DFT results

With optB88-vdW, we obtain for a C substitutional on Se (C_Se) in PdTeSe (P3m1) (1 out of 9) an electronic DOS in a window of about ±0.4 eV centered on the Fermi energy of 0.501 states/eV per atom.

Calculations on Li9Si4 (P63/mmc) with PW91 yield an electronic DOS in a window of about ±0.4 eV centered on the Fermi energy of 0.202 states/eV per atom.

Calculations on a neutral Ru-on-Pt antisite in Ru3Pt (Imm2) (36-atom cell) with WC yield an electronic DOS in a window of about ±0.4 eV centered on the Fermi energy of 1.075 states/eV per atom.

Calculations on neutral H at an interstitial site (H_i) in cobalt metal (I4/mmm) (biaxial ε_∥ = +2.4% on (001), 27 atoms/cell) with GGA-PBE yield an electronic DOS in a window of about ±0.4 eV centered on the Fermi energy of 1.116 states/eV per atom, a spin polarization near the Fermi level of -71.80 %, a net spin magnetisation per cell of 44.94 μ_B and a largest on-site spin moment of 1.663 μ_B.

With GGA-PBEsol, we obtain for Hf3O8 (Cmmm) (remark: doubtful) an electronic DOS in a window of about ±0.4 eV centered on the Fermi energy of 1.127 states/eV per atom.

Calculations on a neutral native Cu interstitial (Cu_i) in ThCu2Si2 (I4/mmm) (25 atoms/cell) with r2SCAN+D3(BJ) yield an electronic DOS in a window of about ±0.4 eV centered on the Fermi energy of 0.285 states/eV per atom.

Calculations on As substituting for Se in TaNbSe2Te2 (P-6m2) (1 in 8) with GGA-PBE yield an electronic DOS in a window of about ±0.4 eV centered on the Fermi energy of 0.686 states/eV per atom.

Calculations on a neutral missing Y atom (v_Y) in yttrium dialuminide (Fd-3m) (24 atoms/cell) with SCAN yield an electronic DOS in a window of about ±0.4 eV centered on the Fermi energy of 0.426 states/eV per atom.

Calculations on Li2PtOsO6 (R-3) with MS2 yield an electronic DOS in a window of about ±0.4 eV centered on the Fermi energy of 0.424 states/eV per atom.

Calculations on a neutral Ga-on-In antisite defect (Ga_In) in InGaNSb (R3m) (28 atoms/cell) with PBE+D3 yield an electronic DOS in a window of about ±0.4 eV centered on the Fermi energy of 0.245 states/eV per atom.

With r²SCAN, we obtain for Co4NiPt2Cu5 (Pmm2) an electronic DOS in a window of about ±0.4 eV centered on the Fermi energy of 0.750 states/eV per atom, a spin polarization near the Fermi level of -56.36 % and a largest on-site spin moment of 2.059 μ_B.

With TPSS, we obtain for B substituting for P (next to 2 Mo and 4 Ta) in TaWMo2P4 (Pmm2) (25% B) an electronic DOS in a window of about ±0.4 eV centered on the Fermi energy of 0.400 states/eV per atom.

Calculations on a neutral native N interstitial (N_i) in Mo3CrN4 (P-3m1) (32 atoms/cell) with r²SCAN yield an electronic DOS in a window of about ±0.4 eV centered on the Fermi energy of 0.391 states/eV per atom, a spin polarization near the Fermi level of 4.52 %, a net spin magnetisation per cell of 6.13 μ_B and a largest on-site spin moment of 2.272 μ_B.

With GGA-PBE, we obtain for a neutral Hf interstitial in η-Hf3N2 (R-3m) (35-atom cell) an electronic DOS in a window of about ±0.4 eV centered on the Fermi energy of 0.361 states/eV per atom.

Calculations on a neutral missing Mo atom (v_Mo) in MoSiC2 (P63mc) (32 atoms/cell) with GGA-PBE yield an electronic DOS in a window of about ±0.4 eV centered on the Fermi energy of 0.411 states/eV per atom.

Calculations on a neutral Sb-on-Ga antisite defect (Sb_Ga) in InGaAsSb (R3m) (52 atoms/cell) with r²SCAN yield an electronic DOS in a window of about ±0.4 eV centered on the Fermi energy of 0.081 states/eV per atom.